Calculated properties

[hybrid DFT (HSE06)] trigonal Al3CuRu2 in P3m1, on the lattice of Ag2CuAl3: calculated Eg = 0.00 eV
[mBJ] rhombohedral HgCN2 (mercuric cyanamide) in R-3m: calculated Eg = 1.93 eV
[LAK] ZrV4W in F-43m: calculated Eg = 0.00 eV
[DFT (r2SCAN)] tetragonal Al2Co3V in P4/mmm, +2.4% uniaxial strain along [001], other dimensions held: calculated Eg = 0.00 eV
[r2SCAN+D3(BJ)] orthorhombic lanthanum orthotantalate, -1% uniaxial strain along [010]: calculated Eg = 3.87 eV
[hybrid DFT (HSE06)] tetragonal Hg2Au3 in I4/mmm: calculated Eg = 0.00 eV
[r2SCAN+D4] orthorhombic Mg2CdS2Se in Imm2: calculated Eg = 2.56 eV
[TASK] stannite Cu2HgGeS4 in I-42m, -0.75% uniaxial strain along [110]: calculated Eg = 0.75 eV [measured: unstrained Cu2HgGeS4 (high-temperature orthorhombic, Pmn21): band gap 1.6 eV]